First-principles data

crystal; case; method; remark; Mo–F separation at the saddle point for the bond that forms [Å]; O–Ti separation at the saddle point for the bond that forms [Å]; smallest of the 3 scissile fluorine–titanium bond distances at the transition state [Å]; longest fluorine–titanium distance in the transition state among the 3 such bonds broken in the reaction [Å]; TS imaginary frequency (lower bound) [1/cm]; zero-point energy of the transition state less that of the separated reactants [eV]
TiN(111), with a full layer of F in the places of the next N; reaction F* + MoO2Cl2 → MoO2FCl2* (bound by one of its O in the place of that F), 0.93 nm² cell; r²SCAN+rVV10; the saddle may be that of another motion; 2.09; 1.99; 2.01; 3.16; 60; 0.02